Formula, Symmetry, Functional, Computed Eg [eV]
HfPtGa, "P6_3/mmc, hexagonal", DFT (PBEsol), 0.00